At the SevenNet-0+D3(BJ) (machine-learned potential) level, GaBiCl6 in P312 shows a bulk modulus B<sub>0</sub> of 12 GPa. According to PBEsol, cubic GaCoMn<sub>2</sub> in F-43m (+2.4% biaxial strain in the (001) plane) (remark: doubtful) has a lowest zone-center optical phonon frequency (negative if imaginary) of 206.8 cm-1. At the mBEEF level, monoclinic Be<sub>2</sub>Ge<sub>2</sub>P<sub>3</sub>Sb in C2 shows an E<sub>form</sub> of -0.20 eV per atom. At the HSE06 level, tetragonal Ag<sub>2</sub>RhTi in I4/mmm shows a cell volume per atom of 15.6 Å3/atom.